{"compound": "MgHg₂S₃", "space_group": "Cc", "system": "under uniaxial strain of +3.6% in the [010] direction", "method": "HSE06", "longest Hg bond length in the first coordination shell [Å]": 2.575, "average transverse strain [%]": -1.276}
{"compound": "Mg₂Cd₂HgTe₅", "space_group": "Imm2", "system": "-0.8% (100) biaxial strain", "method": "r²SCAN", "longest Hg bond length in the first coordination shell [Å]": 2.845, "out-of-plane strain ε⊥ for the (100) orientation [%]": 0.727}
{"compound": "HgGaBr₄", "space_group": "P-1", "system": "at 4.5 GPa", "method": "r2SCAN+D3(BJ)", "longest Hg bond length in the first coordination shell [Å]": 2.628, "dilatation ΔV/V [%]": -16.91}
{"compound": "Cu4Hg2SiGeS8", "space_group": "Pm", "system": "-0.5% uniaxial strain along [100]", "method": "HSE06", "longest Hg bond length in the first coordination shell [Å]": 2.589, "average transverse strain [%]": 0.124}